First-principles data

Formula, Symmetry, Functional, Result
Ga2HfPd9, P4/mmm, r2SCAN, NN Pd–Ga separation 2.70 angstrom; Pd–Pd nearest-neighbor distance 2.74 angstrom; NN Hf–Pd separation 2.79 angstrom
Ga3IrRh2Zr3, P-62m, r2SCAN, NN Ir–Ga separation 2.58 angstrom; NN Rh–Ga separation 2.65 angstrom; NN Zr–Rh separation 2.79 angstrom
Ru2Zr, Fd-3m, r2SCAN, Ru–Ru nearest-neighbor distance 2.59 angstrom; NN Zr–Ru separation 3.04 angstrom
Ag2Mg3P4Zn2, P-3m1, r2SCAN, NN Ag–P separation 2.40 angstrom; NN Zn–P separation 2.48 angstrom; NN Mg–Ag separation 2.84 angstrom; NN Mg–P separation 2.86 angstrom
ordered InBr0.8Cl0.2, R-3m, r²SCAN+rVV10, NN In–Cl separation 3.16 angstrom; NN In–Br separation 3.27 angstrom
KNaHg2Br6, R-3, r²SCAN+rVV10, NN Hg–Br separation 2.56 angstrom; NN Na–Br separation 2.89 angstrom; NN K–Br separation 3.17 angstrom
LaSe3Yb, Cmcm, r²SCAN+rVV10, NN Yb–Se separation 2.73 angstrom; NN La–Se separation 2.97 angstrom
Nb2SbTi, Ama2, r2SCAN, NN Ti–Nb separation 2.62 angstrom; Nb–Nb nearest-neighbor distance 2.63 angstrom; NN Ti–Sb separation 2.92 angstrom
Ba3In2Pd7, R-3m, r2SCAN, NN Pd–In separation 2.71 angstrom; Pd–Pd nearest-neighbor distance 2.82 angstrom; NN Ba–Pd separation 3.32 angstrom; NN Ba–In separation 3.38 angstrom
CaGaAl, Pnma, r2SCAN, NN Ga–Al separation 2.64 angstrom; NN Ca–Al separation 3.11 angstrom
CsI14MnZr6, Cmce, r²SCAN+rVV10, NN Mn–Zr separation 2.44 angstrom; NN Zr–I separation 2.90 angstrom; NN Cs–I separation 3.92 angstrom
Cl8H2PtRb, P-1, r²SCAN+rVV10, NN H–Cl separation 1.32 angstrom; NN Pt–Cl separation 2.31 angstrom; NN Rb–Cl separation 3.31 angstrom